Ta3Os3BeSi2 (P-62m) by DFT-r2SCAN => total magnetic moment per atom 0.00 Bohr magnetons per atom
triclinic MoIBr₃ (P1̄) by r2SCAN+rVV10 => total magnetic moment per atom 0.00 Bohr magnetons per atom
monoclinic Ca₂H₁₃B₃ (C2) by DFT-r2SCAN => total magnetic moment per atom 0.00 Bohr magnetons per atom
monoclinic NaMnF₅ (sodium manganese fluoride) (C2/c) by DFT-r2SCAN (remark: the magnetic order is undecided) => total magnetic moment per atom 0.00 Bohr magnetons per atom